RPBE//r2SCAN+rVV10 run on bare Ru(0001) surface, reaction Si(nBu)(OH)3 → C4H11O3Si* + H* (by O-H scission; Si(nBu)(OH)3 = butyltrihydroxysilane), supercell area of 1.01 nm² (remark: not checked against measurements) finished: ΔE, separated reactants → adsorbed products, annealed surface = -0.34 eV
LAK + defect scattering theory run on Re2Al (space group I4/mmm), interstitial Re (remark: not checked against measurements; a host atom left its site as it relaxed; may not be converged with the cell's size) finished: direction-averaged residual resistivity per atomic percent in the dilute limit = 44.2 μΩ cm per at.%
r2SCAN+rVV10 with PBEsol's Born charges and ε∞ run on rutile TiO2 with 4 Ta for Ti and 1 Ti vacancy in 12 formula units, lowest arrangement found, stress-free, space group Pm, the ideal rutile cell's axes a ≤ b, single domain at 0 K and fixed strain (remark: this method missed its lab check; the rutile cell can't hold a distortion that may lower it; a very soft mode makes the permittivity uncertain along one axis; functionals disagree on whether it's polar; undoped rutile TiO2 comes out much too soft) finished: directionally averaged static relative permittivity ε_r = 329, static dielectric constant along a = 317, b-axis static dielectric constant = 325, static relative permittivity along the c axis = 345
r2SCAN+rVV10 on rescaled PBEsol geometries run on Pt (space group Fm-3m), adsorbed atomic H on the (111) surface, unreconstructed, with the B step (close-packed, with a triangular microfacet), on the vicinal (332) surface with terraces 12.8 Å wide, one H per 8.3 Å of step, with H at the step, in an hcp hollow, bonded to 1 Pt of the step's edge and 2 Pt of the terrace (remark: not checked against measurements) finished: relative energy ΔE with respect to the most favorable terrace site = 0.15 eV
ωB97X-D3(BJ) run on gaseous MoF6⁺, doublet, cation of: molybdenum hexafluoride finished: Hirshfeld charge of the molybdenum atom = 1.29 e, least positive Hirshfeld partial charge among the fluorine atoms = -0.10 e, maximum Hirshfeld partial charge among the F atoms = 0.15 e, spin population (Hirshfeld) of the molybdenum atom = 0.01, minimum F atomic spin population (Hirshfeld) = 0.00, highest fluorine atomic spin population (Hirshfeld) = 0.99
r2SCAN+rVV10 run on H2 adsorbed on hydroxylated monoclinic ZrO2(-111), with 4.5 bridging OH per nm², coverage 0.75 per nm², intact finished: distortion energy of the surface on adsorption = 0.01 eV, E_def(adsorbate) = 0.00 eV, interaction energy (E_int) of the distorted fragments, adsorbate and surface = -0.19 eV, nonlocal correlation contribution to the adsorption energy (dispersion) = -0.06 eV, zero-point vibrational energy difference upon adsorption = 0.10 eV, maximum harmonic frequency of the adsorbate = 4283 cm^-1
HSE06 on r2SCAN geometries run on amorphous indium zinc oxide with an atomic In:Zn ratio of 1:5, Zn atom (bonded to 3 O and 1 H; to 4 O without the defect; 1.84 Å from the defect) at an O vacancy holding one H (charge +1; as H on metal; the missing O was bonded to 1 In and 3 Zn; nearest metals Zn at 1.9 Å, Zn at 2.0 Å, In at 2.4 Å, Zn at 2.8 Å and Zn at 3.1 Å) (remark: such values missed their lab check; a learned potential made the glass; the sign means little, as η is near 1) finished: C_Q(⁶⁷Zn) = -29.3 MHz
a collision-limit estimate on ωB97M(2)//PBE0-D3(BJ) run on gas-phase reaction [Cu(OAc)]2 → 2 Cu(OAc) (remark: not checked against measurements) finished: log₁₀ of the upper-bound high-pressure-limit rate coefficient in s⁻¹ at 200 °C = -23.4, log₁₀ of the upper-bound high-pressure-limit rate coefficient in s⁻¹ at 300 °C = -15.8, log₁₀ of the upper-bound high-pressure-limit rate coefficient in s⁻¹ at 400 °C = -10.5
rev-vdW-DF2//r2SCAN+rVV10 run on CF4 adsorbed on a free monolayer of h-BN, coverage 0.74 per nm², intact (remark: not checked against measurements) finished: binding energy to the surface (negative if bound) = -0.16 eV
r2SCAN run on beta-Si3N4 (space group P63/m), B on Si's site next to Hf on Si's site, charge 0, C1 but nearly Cs symmetry, local vibrational mode: the 3rd highest of 3, mostly of atoms other than the defect's B, in a phonon gap (remark: may lie within the host's longitudinal optical band) finished: fraction of the mode's kinetic energy on one N atom 1.70 Å from the defect B atom = 0.35, modal KE fraction (nearby Si, higher value of 2) = 0.12, fraction of the mode's kinetic energy on a nearby Si atom (smaller contribution of 2 such atoms) = 0.11, fraction of the mode's kinetic energy on one N atom 1.58 Å from the defect B atom = 0.06, KE(defect B)/KE(mode) = 0.04, KE(N)/KE(mode) for N at 1.57 Å from defect B (higher ratio of 2 such atoms) = 0.03
optB88-vdW//rev-vdW-DF2 run on breakdown of SiH(CH₃)₂ already adsorbed on molybdenum (110) into SiHCH₃* and CH₃* (remark: not checked against measurements) finished: reaction energy E_rxn, non-interacting separate adsorbates = -0.54 eV
r2SCAN on r2SCAN+rVV10 geometries run on a free-standing (101) film of 5 cation layers cut from tetragonal (P42/nmc) HfO2, indexed on a 3.6 × 3.6 × 5.2 Å cell, with 3 H2O taken up on each face per 45 Å² cell (remark: not checked against measurements; it may have no barrier to the lower form; sensitive to the arrangement of H; only metastable) finished: absolute electrostatic potential energy difference between the vacuum regions on either side of the slab = 0.00 eV
ωB97M-V/SMD//B3LYP-D4 with no outer waters run on [Si(OH)₄](aq), tetrahedral geometry, singlet state finished: Wiberg index W_Si–OH = 0.75
detailed balance with unit sticking on rev-vdW-DF2 run on SiCl2 adsorbed on Si-terminated MnP-type RhSi(011) (axes b < a < c) (remark: this method missed its lab check on binding energies) finished: log10 of the desorption rate constant in s⁻¹ at 200 °C = -10.9, log10 of the desorption rate constant in s⁻¹ at 300 °C = -6.1, log10 of the desorption rate constant in s⁻¹ at 400 °C = -2.8
r2SCAN run on regular network O atom close to the interface of amorphous Al₂O₃ on amorphous InGa₃Zn₂O₈, 2.8 Å into the amorphous InGa3Zn2O8 from interface 2, total charge +1, reaction: O-H → H on another O, sought towards the channel's middle (remark: one path at one site in one model; not checked against measurements) finished: forward barrier height = 0.37 eV
optB88-vdW//rev-vdW-DF2 run on the reaction Ta(CH3OH)(CH3O)(NH)* → Ta(CH3O)(NH)* + CH3OH* on N-terminated ε-TaN(10-11) (remark: the same calculation in rev-vdW-DF2 missed its lab check) finished: reaction barrier measured from the adsorbed reactant = 0.65 eV
r2SCAN ΔSCF on r2SCAN+rVV10 geometries run on clean Si(100)-p(2×2) with buckled dimers, C atom (in CH3; bonded to 3 H, and to Si of the surface) of reacted Pt(MeCp)Me3 (split into C8H13Pt (on Si) and CH3 (on Si)), coverage 0.85 × 10¹⁴ cm⁻² (remark: not checked against measurements; other products may be lower) finished: core-level C 1s binding-energy shift (relative to C bonded to 3 H and Pt in gaseous Pt(MeCp)Me3) = -0.22 eV, initial-state part of the C 1s shift (relative to C bonded to 3 H and Pt in gaseous Pt(MeCp)Me3) = 1.11 eV, final-state (screening) part of the C 1s shift (relative to C bonded to 3 H and Pt in gaseous Pt(MeCp)Me3) = -1.33 eV
r2SCAN+rVV10 run on originally adsorbate-free amorphous InGaZnO₄ following an uptake of 3.4 HBr per nm², reaction HBr(g) → HBr(surface, split or whole), cell area 1.16 nm² (remark: not checked against measurements; a rebuilt layer, which a real surface needn't reach; one patch of a glass that a learned potential made) finished: coverage-averaged reaction energy, 0 → this coverage = -2.60 eV, ΔE_r averaged over the coverage interval starting at 1.7 nm⁻² and ending at this coverage = -2.61 eV
r2SCAN run on interstitial O in a non-crystalline In-Ga-Zn mixed oxide (In:Ga:Zn = 5:1:6 by moles of metal), at a site where it rests at charge 0 as a peroxide ion, with O bonded to In at 2.24 Å, In at 2.31 Å, Zn at 2.42 Å, and O bonded to In at 2.20 Å, In at 2.31 Å, In at 2.35 Å (remark: a learned potential made the glass; not checked against measurements, and a related check on crystals missed; a single hole may be bound too weakly; one site in one model) finished: E_c − ε(0/-1) = 0.29 eV, E_c − ε(-1/-2) = 0.77 eV, ε(0/-1) − E_v = 0.81 eV, ε(-1/-2) − E_v = 0.33 eV
r2SCAN + transition-state theory with a kT/h prefactor run on Si DB with Si_2O backbonding near the interface of HfO₂/SiO₂/Si(001), 0.5 Å into the Si from interface 4, the lower (001) face of Si against SiO2, total charge 0, reaction: Si-H + HCl → Si-Cl + H2 (remark: one path at one site in one model; not checked against measurements) finished: log10(k_f/s⁻¹) with zero-point energy correction at 125 °C = 1.8, log10(k_f/s⁻¹) with zero-point energy correction at 400 °C = 6.6, decadic logarithm of the ZPVE-corrected rate constant of the reverse reaction in s⁻¹ at 125 °C = -2.8, decadic logarithm of the ZPVE-corrected rate constant of the reverse reaction in s⁻¹ at 400 °C = 3.9
r2SCAN+rVV10 run on amorphous Al2O3 with 7.2 OH per nm², methanesulfonic acid adsorbed, 1.11 nm² cell (remark: one patch of a glass that a learned potential made; the slab has a lower form) finished: shortest O–Al distance between the molecule and the surface (O in the molecule, Al in the surface) = 1.93 Å, shortest H–O distance between the molecule and the surface (H in the molecule, O in the surface) = 1.39 Å, largest O-H bond stretch on adsorption = 11 %, net charge of the adsorbed molecule by Bader charge analysis = -0.10 e
PBEsol (partly with r2SCAN force constants) + T-matrix and Boltzmann transport run on C (space group Fd-3m, no. 227), Sn_C, uncharged (remark: the same calculation in r2SCAN missed its lab check; rough, as it's largely extrapolated to long waves; from a small supercell, whose images affect the defect strongly) finished: lattice thermal conductivity κ_L (300 K, 1e21 defects/cm³) = 112 W/m-K
HSE06 run on vacant O site near the boundary between non-crystalline ZrO₂ and non-crystalline Al₂O₃, 5.4 Å into the amorphous ZrO2 from interface 1, total charge +1, reaction: H in the O vacancy → the vacancy + H on a nearby anion (remark: one path at one site in one model; not checked against measurements) finished: forward barrier height = 2.11 eV, barrier height for the reverse reaction = 0.15 eV, energy of the final state relative to the initial state = 1.96 eV
harmonic transition-state theory on RPBE//rev-vdW-DF2 run on NBN* → BN* + N* on Rh(111) finished: log10 k_fwd (s⁻¹) at 200 °C = 2.6, log10 k_fwd (s⁻¹) at 300 °C = 4.4, log10 k_fwd (s⁻¹) at 400 °C = 5.7, log10 of the reverse rate coefficient in s⁻¹ per surface site at 300 °C, for unit coverages of the reacting species = 2.3